First-principles data

Crystal; System; Method; Remark; Isotropic ²⁹Si hyperfine coupling a [MHz]; Axial ²⁹Si hyperfine coupling b (A∥ = a + 2b) [MHz]
c-silicon; Crᵢ–C_Si, charge 0, spin 2, about Cs symmetry, nucleus: Si with 4 Si at 2.36 Å, 3.3 Å from the atom with the most spin; HSE06; the isotropic part lacks core polarization; -8.49; 0.35